Simulation summary

CdSnSe2 (space group P4/mmm), on the lattice of PbSnSe2
functional: SevenNet-l3i5 (machine-learned potential)
remark: without LO-TO splitting
highest phonon wavenumber at q = 0 (without LO–TO splitting): 90 cm^-1

CdHg2ZnTeS3 (space group Amm2), +4.5% shear strain between [010] and [001]
functional: r2SCAN
remark: without LO-TO splitting
highest phonon wavenumber at q = 0 (without LO–TO splitting): 288 cm^-1

orthorhombic ZnHg2SeTe2 (space group Imm2, No. 44)
functional: SG4
remark: without LO-TO splitting
highest phonon wavenumber at q = 0 (without LO–TO splitting): 180 cm^-1

cubic intermetallic WPdNi4 (space group F-43m, No. 216)
functional: HSE06
remark: without LO-TO splitting
highest phonon wavenumber at q = 0 (without LO–TO splitting): 447 cm^-1

tetragonal intermetallic FeMn4 (space group I4/m, No. 87)
functional: MEAM (force field)
remark: not the ground state; without LO-TO splitting
highest phonon wavenumber at q = 0 (without LO–TO splitting): 206 cm^-1

orthorhombic aluminum tetraoxycarbide (Al4CO4) (space group Cmc21, No. 36)
functional: r²SCAN+D3(BJ)-ATM
remark: without LO-TO splitting
highest phonon wavenumber at q = 0 (without LO–TO splitting): 925 cm^-1

hexagonal ScIn2GaO6 (scandium indium gallium oxide) (space group P-6m2, No. 187)
functional: PBEsol
remark: without LO-TO splitting
highest phonon wavenumber at q = 0 (without LO–TO splitting): 646 cm^-1

1T-titanium disulfide, applied [11-20]–[1-100] shear of +2.25%
functional: HSE06+D3(BJ)
remark: without LO-TO splitting
highest phonon wavenumber at q = 0 (without LO–TO splitting): 415 cm^-1